r²SCAN run on FeSn4 (space group P4/mmm) finished: Drude plasma energy ħΩ_p = 4.33 eV, Fermi velocity v_F (rms) = 6.84 ×10⁵ m/s, figure of merit ρ_0λ = 19.1 ×10⁻¹⁶ Ω m², ħω_p,min = 4.25 eV, maximum Drude plasma frequency = 4.36 eV, resistivity–mean free path product along the best axis = 18.2 ×10⁻¹⁶ Ω m²
r²SCAN run on Ta6Cr5Fe intermetallic (space group Immm) finished: formation enthalpy = 0.05 eV atom⁻¹
r²SCAN run on Co7Ni (space group Fm-3m) finished: absorptive part of the interband relative permittivity at 3 eV = 19, absorptive part of the interband relative permittivity at 5 eV = 3.9
r²SCAN run on Mn3Sc3S8 (space group C2/m) finished: VB1–VB2 splitting in the spin channel of the VBM = 0.08 eV
r²SCAN+U+rVV10 shifted to the HSE06 gap run on lithium barium vanadium chloride LiBaVCl6 (space group P312) finished: direct optical absorption onset E_onset at 1 μm⁻¹ = 3.15 eV, calculated onset–gap separation (E_onset − E_gap) = 0.27 eV, direct optical absorption onset E_onset at 10 μm⁻¹ = 4.56 eV, α_dir(589 nm) = 0.00 per μm, ideal solar cell efficiency for a 0.5 μm thick absorber with direct absorption only = 1.5 %
r²SCAN run on Sr(BF4)(PF6) (space group P-62m) finished: density = 3.11 g/cm^3
r²SCAN+U run on magnesium iron fluoride MgFeF6 (space group P-1) finished: elastic modulus c44 = 52.9 GPa, elastic modulus c55 = 47.7 GPa, elastic modulus c66 = 36.5 GPa, elastic modulus c14 = -22.9 GPa, elastic modulus c15 = 9.6 GPa, elastic modulus c16 = 1.8 GPa
r²SCAN run on rubidium gold hydride RbAuH3 (space group I4/mmm) finished: energy above the hull (EAH) = 4 meV per atom, atomization energy per atom = 2.48 eV atom⁻¹, density = 5.85 g/cm^3, DFT+SOC formation energy = -0.252 eV atom⁻¹
r²SCAN run on europium platinum silicide EuPtSi (space group P2_13) (remark: metallic, and in good metals electrons carry most of the heat) finished: bulk modulus divided by modulus of rigidity = 3.36, longitudinal speed of sound = 3.71 km/s, v_t = 1.71 km/s, average sound velocity = 1.93 km/s, Debye temperature = 205 K, minimum lattice contribution to the thermal conductivity = 0.51 W/(m K)
r²SCAN run on hafnium palladium copper arsenide Hf3Pd2Cu2As4 (space group Pm) finished: 4s orbital population per As atom (occupied states) = 1.5, centroid of the occupied As 4s PDOS (E_F = 0) = -12.30 eV, 4p orbital population per As atom (occupied states) = 3.8, centroid of the occupied As 4p PDOS (E_F = 0) = -4.42 eV
r²SCAN run on barium silver gold arsenide Ba2AgAu3As4 (space group P-4m2) finished: unscreened Drude plasma energy = 3.76 eV, lowest of the three principal unscreened plasma energies = 2.10 eV, energy of the lowest plasmon mode = 12.01 eV, α_s (opaque sample) = 51 %, visible light transmittance of a 10 nm film = 39 %, spectral extent of optical hyperbolicity = 0.00 eV
r²SCAN+U run on cesium barium plutonium oxide Cs2Ba2PuO6 (space group C2/m) finished: total magnetic moment per atom = 0.18 μ_B/atom
HSE06 run on Tl3Ce3US8 (space group R-3m) finished: calculated band gap E_g = 2.30 eV
r²SCAN+rVV10 run on La6AsP3Se2 (space group C2/m) finished: average Bader charge of La = 1.66 e, average Bader charge of As = -1.72 e, average Bader charge of P = -1.81 e, average Bader charge of Se = -1.40 e
r²SCAN run on TiRh2Au intermetallic (space group P4/mmm) finished: absorptive part of the interband relative permittivity at 0.5 eV = 26, absorptive part of the interband relative permittivity at 0.75 eV = 29, absorptive part of the interband relative permittivity at 1 eV = 26, absorptive part of the interband relative permittivity at 1.25 eV = 37, absorptive part of the interband relative permittivity at 1.5 eV = 43, absorptive part of the interband relative permittivity at 2 eV = 50
r²SCAN+U run on strontium nickel iridium oxide Sr2NiIrO6 (space group P2_1/c) finished: shortest Ir–O bond length = 1.93 Å, shortest Ni–O bond length = 2.04 Å, shortest Sr–O bond length = 2.53 Å